Computed values

[r2SCAN meta-GGA] amorphous ZrO2 between TiN(001) electrodes with 5.2 more O per nm², Zr atom (bonded to 5 O at 2.08 to 2.18 Å, 1 F at 2.24 Å and 1 N at 2.73 Å; bonded to the added F; 2.7 Å into the amorphous ZrO2 from the electrode's outer plane) at F on O's site (1.9 Å into the amorphous ZrO2 from the electrode's outer plane) in a stack (remark: one small model of the interface): net atomic charge of Zr from Bader analysis of the ground state = 2.68 e, electron accumulation on the atom upon its core ionization, counted over bands within approx. 1 eV of the Fermi level = 0.47